Ni3Al (trinickel aluminide) (Pm-3m, no. 221), randomly distributed substitutional Ni on Al sites, 12.0 per 100 lattice sites, or 48% of the Al sites, begun with parallel moments / r²SCAN on PBEsol geometries (remark: any ferromagnetism of this host is weak, and may not be real; this functional tends to overestimate metals' moments) / average local moment magnitude 0.49 Bohr magnetons / largest absolute magnetic moment on any atom 0.81 Bohr magnetons
Co2Si (dicobalt silicide) (Pnma, no. 62), randomly distributed substitutional Co on Si sites, 3.1 per 100 lattice sites, or 9% of the Si sites, begun with parallel moments / PBEsol (remark: any ferromagnetism of this host is weak, and may not be real) / average local moment magnitude 0.36 Bohr magnetons / largest absolute magnetic moment on any atom 1.73 Bohr magnetons
CoAl (cobalt monoaluminide) (Pm-3m, no. 221), randomly distributed Al vacancies, 11.8 per 100 lattice sites, or 24% of the Al sites, begun with parallel moments / PBEsol (remark: not fully relaxed) / average local moment magnitude 0.19 Bohr magnetons / largest absolute magnetic moment on any atom 1.69 Bohr magnetons